Simulation summary

PBEsol gives randomly placed Ni atoms on W sites in wolfram (Im-3m, #229) (3.0 defects per 100 lattice sites) a density of states at the Fermi level of 0.51 states/(eV atom).
LDA on PBEsol geometries gives Ru54Ta36C10 in amorphous form (rapidly cooled from the liquid state) (remark: a learned potential made the glass) a N(EF) of 0.75 states/(eV atom).